hybrid DFT (HSE06) gives triclinic Cd<sub>2</sub>Zn<sub>3</sub>Te<sub>2</sub>O<sub>3</sub> (space group P1) (in the Mg<sub>2</sub>Zn<sub>3</sub>Te<sub>2</sub>O<sub>3</sub> lattice) a theoretical E<sub>g</sub>^dir of 1.019 eV.

Stillinger-Weber (force field) predicts that triclinic ordered CdSe<sub>0.5</sub>S<sub>0.25</sub>Te<sub>0.25</sub> (space group P1) (P1 ordering, 80% unlike pairs) has a shear sound speed (polycrystalline) of 2.290 km/s and a Debye temperature from elastic constants of 248.4 K.

DFT (PBEsol) predicts that chalcopyrite cadmium tin arsenide (-1.5% biaxial strain parallel to (110)) has a V/N of 27.5 Å³ per atom.

PBEsol+U gives tetragonal Cd<sub>2</sub>SeO (space group P-4m2) a V/N of 21.1 Å³ per atom.